DFT results

bare, unpassivated (001) surface of the C54 polymorph of TiSi₂, P atom (bonded to 3 Cl, and to Ti of the surface) of intact adsorbed PCl3, surface coverage 0.64 nm⁻²
functional: r2SCAN+rVV10
remark: the thin slab distorts; the surface is metastable, as it has a lower form; at best metastable, as a reacted form is lower
minimum P–Cl bond length: 2.07 Å
d_max(P–Cl): 2.09 Å
P(adsorbate)-Ti(surface) bond distance: 2.45 Å
perpendicular height above the outermost heavy atom of the adsorbate-free substrate: 2.4 Å